DFT results

crystal	symmetry	method	bulk modulus [GPa]
Al6As5Se	C2/m, No. 12	MACE-MPA-0 (machine-learned potential)	80